compound  space group  system  functional  remark  result
wurtzite ZnO  No. 186  pair made of a substitutional Cu impurity at the Zn site and a substitutional S impurity at the O site (Cu_Zn–S_O), charge +2, spin 1/2, about C1 symmetry  HSE06 hybrid DFT  -  combined contribution of all copper atoms to the net spin magnetisation 0.56 electrons; combined contribution of all oxygen atoms to the net spin magnetisation 0.22 electrons; combined contribution of all sulfur atoms to the net spin magnetisation 0.18 electrons; combined contribution of all zinc atoms to the net spin magnetisation 0.03 electrons
α-quartz SiO2  P3221  Ga on Si's site next to interstitial Cu, charge -1, spin 1/2, about C1 symmetry  PBEsol on HSE06 geometries  this charge is never the stable one  combined contribution of all copper atoms to the net spin magnetisation 0.36 electrons; combined contribution of all gallium atoms to the net spin magnetisation 0.00 electrons; combined contribution of all oxygen atoms to the net spin magnetisation 0.45 electrons; combined contribution of all silicon atoms to the net spin magnetisation 0.19 electrons
monoclinic HfO2  P21/c  La on Hf's site next to interstitial Cu, charge +1, spin 1/2, about C1 symmetry  PBEsol on HSE06 geometries  -  combined contribution of all copper atoms to the net spin magnetisation 0.50 electrons; combined contribution of all hafnium atoms to the net spin magnetisation 0.00 electrons; combined contribution of all lanthanum atoms to the net spin magnetisation 0.00 electrons; combined contribution of all oxygen atoms to the net spin magnetisation 0.50 electrons